Simulation summary

Calculations on the reaction PH2(tBu) → PH2* + tBu* (PH2(tBu) = (tert-butyl)phosphine) on bare Si(100) slab with buckled Si–Si dimers in p(2×2) periodicity (1.18 nm² supercell) with r2SCAN+rVV10 (remark: this method missed its lab check on barriers; a higher saddle may lie on the way; a lower path may exist) yield an activation energy from the adsorbed state of 1.57 eV and an ETS − E(separated reactants) of -0.23 eV. Calculations on the reaction SiMe3(NMe2) → SiMe3* + NMe2* (opening one of the surface's Si-O bonds; SiMe3(NMe2) = (dimethylamino)trimethylsilane) on amorphous SiO2 with 4.1 Si-CH3 per nm² (1.45 nm² cell) with ωB97M-V//r2SCAN+rVV10 (remark: r2SCAN+rVV10 missed its lab check on barriers; a higher saddle may lie on the way; an unconfirmed saddle; may include the release of crowding strain; one patch of a glass that a learned potential made; the slab may have a lower form) yield an activation energy from the adsorbed state of 1.42 eV and an ETS − E(separated reactants) of 0.73 eV.